reaction Ni(CH2CHCH2)(Cp)* → Ni(CH2CHCH2)* + (Cp)* on Ni-terminated δ-Ni2Si(100) (axes b < a < c) precovered with 13.4 Si per nm², lateral cell area: 1.05 nm²; harmonic transition-state theory on RPBE//rev-vdW-DF2 (remark: DFT didn't follow the whole path; may be too fast, as any rise to the separated fragments isn't counted); common logarithm of the reaction probability per molecule striking the surface from the gas at 300 °C: -2.2
amorphous Al2O3 with 7.2 OH per nm², Ru atom (in a molecule with no bond to the surface; bonded to 7 C) of intact adsorbed tricarbonyl(1,3-cyclohexadiene)ruthenium, coverage 0.90 per nm²; r²SCAN ΔSCF on r²SCAN+rVV10 geometries (remark: not checked against measurements; one small patch, and a learned potential made the glass; the surface is metastable, as it has a lower form; less sure for a transition metal in a compound); core-level Ru 3d5/2 binding-energy shift (relative to Ru bonded to 7 C in gaseous Ru(chd)(CO)3): -0.17 eV; initial-state part of the Ru 3d5/2 shift (relative to Ru bonded to 7 C in gaseous Ru(chd)(CO)3): 0.60 eV; final-state (screening) part of the Ru 3d5/2 shift (relative to Ru bonded to 7 C in gaseous Ru(chd)(CO)3): -0.77 eV
AlN, titanium–germanium complex (TiAl–GeAl), lowest-energy configuration for each charge state; DFT-r2SCAN (remark: not checked against measurements); charge-state -1 relaxation volume, Fermi level pinned to the valence band edge: 11.3 Å^3; relaxation volume for q = -1, E_F at the CBM: 4.5 Å^3; strain derivative of the defect formation energy, dE_f/dε, for biaxial tension in the (001) plane, q = -1, E_F at the VBM: -278 meV/%; strain sensitivity of the defect formation energy under [100] uniaxial tensile stress, signed minimum over orientations (q = -1, Fermi level at VBM): -103 meV/%; formation energy change per unit tensile strain under [100] uniaxial stress, highest value over orientations, q = -1, E_F at the valence band maximum: -97 meV/%
non-crystalline In-Zn oxide of metal composition In:Zn = 1:3, Zn atom (bonded to 4 O at 1.94 to 1.98 Å), non-defective cell, melt-quench realization 6; r²SCAN with semicore states (remark: such values missed their lab check; a learned potential made the glass); ⁶⁷Zn quadrupolar coupling constant C_Q: 17.5 MHz
Ti [P63/mmc], freestanding 0.78-nm-diameter nanowire oriented along the [10-10] direction, 14-atom repeat unit; PBEsol on rescaled r²SCAN geometries (remark: this method missed its lab check on elements' work functions; partly reconstructed from the ideal cut); electron work function: 3.68 eV
interstitial O in amorphous Ga-Zn-O with an Ga/Zn atomic ratio of 1/2, site stable as a peroxide ion at charge 0, where one O sits 1.96 Å from Zn and 1.98 Å from Ga and the other 1.89 Å from Ga and 2.08 Å from Zn; DFT-HSE06 (remark: a learned potential made the glass; not checked against measurements, and a related check on crystals missed; a single hole may be bound too weakly; one site in one model); effective correlation energy U_eff: -0.30 eV
protolytic elimination of CH4 from Al(CH3)(NH2)Cl + NH3 to form Al(NH2)2Cl in the gas phase; ωB97M-V//ωB97X-D3(BJ); ratio of the Eckart tunneling-corrected to the uncorrected rate constant for the highest TS at 100 °C: 5; ratio of the Eckart tunneling-corrected to the uncorrected rate constant for the highest TS at 200 °C: 2.6; ratio of the Eckart tunneling-corrected to the uncorrected rate constant for the highest TS at 300 °C: 1.9; ratio of the Eckart tunneling-corrected to the uncorrected rate constant for the highest TS at 400 °C: 1.6
amorphous mixed oxide of indium, gallium and zinc in the atomic proportions 5:1:3, O atom (bonded to 3 In; 2.62 Å from the defect) at an O vacancy with one H 3.7 Å away (charge +1; as H on metal; the missing O was bonded to 3 In and 1 Zn; the metals nearest to the vacant site are Zn at 1.6 Å, In at 2.1 Å, In at 2.6 Å, Zn at 3.0 Å and In at 3.0 Å); DFT-r2SCAN (remark: such values missed their lab check; a learned potential made the glass); ¹⁷O quadrupole coupling constant (C_Q): 4.34 MHz; electric field gradient asymmetry parameter: 0.80
amorphous In-Ga-Zn oxide (In:Ga:Zn = 2:3:1), In atom (neighbours O at 2.08, 2.12, 2.25 and 2.27 Å; H at 1.75 Å; nearest metal Ga at 3.28 Å; 1.75 Å from the defect) at an O vacancy with one H 2.9 Å away (charge -1; as H on metal; the missing O was bonded to 1 In and 2 Ga; the metals nearest to the vacant site are Ga at 1.4 Å, Ga at 1.6 Å, In at 2.2 Å, Ga at 2.8 Å and Ga at 3.5 Å); HSE06 on r²SCAN geometries (remark: such values missed their lab check, which had only other elements; a learned potential made the glass; metals trap two of the electrons, and in HSE06 such forms are almost never as stable as charge +1); ¹¹⁵In quadrupolar coupling constant C_Q: -381 MHz; electric field gradient asymmetry parameter: 0.08
amorphous In-Zn oxide (In:Zn = 2:1), O atom (neighbours In at 2.07 Å (which has 5 O), In at 2.10 Å (5 O), In at 2.13 Å (5 O); 2.63 Å from the defect) at an O vacancy (charge 0; the missing O was bonded to 3 In and 1 Zn; nearest metals In at 1.6 Å, In at 2.1 Å, In at 2.4 Å, Zn at 2.7 Å and In at 3.7 Å); r²SCAN with half a core hole (remark: such values missed their lab check; a learned potential made the glass; it may ionize in a larger cell); O K-edge XAS onset shift vs. the same atom in the defect-free structure: -0.03 eV; ΔE_centroid (O K-edge XAS, relative to the same atom without the defect): 0.02 eV
cluster of 6 Ag atoms on the bare InP(110) surface, most stable configuration found, no reaction with the surface; r²SCAN+rVV10 (remark: this method missed its lab check; includes a change of depth between the clusters; a larger cell may hold a lower, longer shape); energy required to break up into separate 4- and 2-atom clusters on the surface: -0.20 eV
additional Sb atom in phosphosilicate glass (PSG) containing one P atom for every eight Si atoms, q = +2, midgap Fermi level, mean over the most stable site in each supercell; DD-PBE0 on r²SCAN geometries (remark: not checked against measurements; the glass is a bond-switching model); incorporation energy relative to an isolated Sb atom: 0.46 eV
antipolar orthorhombic (Pbca) HfO2 with Sc on 6.25% of the cation sites and W on 3.12% of the cation sites, stress-free, one quasi-random Hf29Sc2WO64 cell; DFT-r2SCAN (remark: not checked against measurements); relative energy with respect to the ferroelectric Pca2_1 phase: -13.4 meV per formula unit
diffusion of the pair of substitutional Al and a vacancy on Si sites in bulk C54 TiSi2; RPBE (remark: not checked against measurements); activation energy for migration: 0.71 eV
amorphous Ga-Zn oxide (Ga:Zn = 5:1), Ga atom (bonded to 4 O; 2.82 Å from the defect) at interstitial H (charge -1; as H on metal; nearest metals Ga at 1.5 Å, Zn at 2.1 Å, Ga at 2.5 Å, Ga at 2.8 Å and Ga at 2.9 Å); HSE06 on r²SCAN geometries (remark: such values missed their lab check; a learned potential made the glass; usually not the lowest form at this charge; the sign means little, as η is near 1); ⁷¹Ga quadrupole coupling constant (C_Q): 12.8 MHz
regular Si-Si bond near the Si4O5N2/Si(001) interface with an N atom added, 0.1 Å from interface 2 on the amorphous Si4O5N2 side; HISS (remark: one site in one model; shallow levels aren't counted; the defect moves or rebonds away from this site); charge state of lowest formation energy with E_F at the silicon valence band edge: 1 e; stable charge state with the Fermi level at the conduction band minimum of Si: -1 e